{"compound": "LiRhO₂(0001) on HfS₂(0001)", "method": "r²SCAN+rVV10", "work of separation per unit area [J/m^2]": 0.537, "shortest nearest-neighbor distance across the interface [Å]": 2.72, "interface dipole potential step ΔV [eV]": -2.34}
{"compound": "ScPd₃(110) on Sb₂S₃(100)", "method": "r²SCAN+rVV10", "remark": "this method failed a lab check: work of separation", "work of separation per unit area [J/m^2]": 1.91}
{"compound": "TaN(101̄0) [P6̄m2] on Ca₃PN(100)", "method": "r²SCAN+rVV10", "remark": "this method failed a lab check: work of separation", "work of separation per unit area [J/m^2]": 1.65}
{"compound": "Mg(0001) on V₃B₂(201)", "method": "r²SCAN+rVV10", "work of separation per unit area [J/m^2]": 2.55, "shortest nearest-neighbor distance across the interface [Å]": 2.26, "CPD [eV]": -0.740}
{"compound": "ZrN(100) on Rb₂SnCl₆(100)", "method": "r²SCAN+rVV10", "remark": "this method failed a lab check: work of separation", "work of separation per unit area [J/m^2]": 0.402}
{"compound": "F-43m AlSb(110) on P4/nmm BiOI(001), fit 2", "method": "r²SCAN+rVV10 with HSE06 band edges", "valence band step from BiOI to AlSb [eV]": 1.88, "conduction band step from BiOI to AlSb [eV]": 1.42}
{"compound": "Ti₅Si₄(001) on Ba₂ZrO₄(001)", "method": "r²SCAN+rVV10", "remark": "this method failed a lab check: work of separation", "work of separation per unit area [J/m^2]": 1.36}
{"compound": "Pnna BiNbO4(110) on Pnma SrCaSn(101)", "method": "r²SCAN+rVV10 with HSE06 band edges", "valence band step from SrCaSn to BiNbO₄ [eV]": -3.15, "conduction band step from SrCaSn to BiNbO₄ [eV]": 0.369}